{"formula": "InMe3 adsorbed on bare rutile GeO2(110)", "case": "coverage 0.93 per nm², reacted: split into InC2H6 (on O) and CH3 (on Ge), 1 In-C bond opened", "xc": "r2SCAN+rVV10", "shortest bond from adsorbate In to surface O [Å]": 2.26, "shortest bond from adsorbate C to surface Ge [Å]": 1.93}